Simulation summary

WCr2PtC (P4/mmm), +1% biaxial (001) strain at constant perpendicular cell length
functional: DFT-r2SCAN
calculated bandgap energy: 0.00 eV

CoNi2Sn3 (P-3m1)
functional: DFT-HSE06
remark: doubtful: it relaxed to a cell whose proportions differ from the given one's by over 8%
heat of formation: 0.12 eV atom⁻¹

Ag2CdSiS2Se2 (C2), uniaxial strain ∥ [010]: -0.8%
functional: DFT-r2SCAN
V/N: 23.8 A^3/atom

LaCoSiP (P4/nmm)
functional: DFT-PBEsol
V/N: 18.2 A^3/atom

NiRu3Co2 (Amm2), +3% biaxial strain in the (100) plane
functional: DFT-r2SCAN
V/N: 12.7 A^3/atom

La2CoIr3B4C2 (C222)
functional: DFT-r2SCAN
density ρ: 10.62 g cm⁻³
average nearest-neighbor distance: 1.942 Å
lattice constant a: 5.417 Å
c: 5.418 Å
average distance from the La site to its 20 nearest neighbors: 3.079 Å

TiCo3 (Pm-3m), lattice fixed to that of ZrCo3
functional: DFT-PBEsol
magnetic moment: 0.68 μB per atom

CrCo4Ga3 (P4/mmm)
functional: DFT-PBEsol
lowest optical phonon frequency at Γ (imaginary shown as negative): 103.6 cm⁻¹

CoPdS2 (P-6m2)
functional: OFR2
electronic DOS in a window of about ±0.2 eV centered on the Fermi energy: 0.680 states/eV per atom
mean magnitude of the group velocity on the Fermi surface: 3.341 10⁵ m/s

Ti2TaC (P63/mmc), under 5 GPa
functional: HSE03
electronic DOS in a window of about ±0.2 eV centered on the Fermi energy: 0.694 states/eV per atom

Po (R-3m)
functional: PET-MAD-S 1.6 (machine-learned potential)
incompressibility: 44 GPa

IrPtAg2Al4 (P4mm), +3% strain along the [100] axis, no transverse cell relaxation
functional: MS-PBEl
electronic DOS in a window of about ±0.2 eV centered on the Fermi energy: 0.307 states/eV per atom
E_strain: 6.931 meV atom⁻¹
uniaxial stress (+ tensile, − compressive): 4.622 GPa

MnGaAl (P42/mmc)
functional: AM05
electronic DOS in a window of about ±0.2 eV centered on the Fermi energy: 0.486 states/eV per atom
spin polarization around the Fermi energy: 1.74 %
highest spin moment of any atom: 1.422 Bohr magnetons

C5H5ClISb (P21/m)
functional: HSE06+D3(BJ)
calculated E_g (direct): 1.997 eV

Sc4CSeS2 (P-1), (001) plane strained biaxially by -2.4%
functional: DFT-HSE06
V/N: 16.4 A^3/atom

Ge6Si3C (R3m), +2.4% biaxial strain in the (0001) plane
functional: DFT-PBEsol
V/N: 20.5 A^3/atom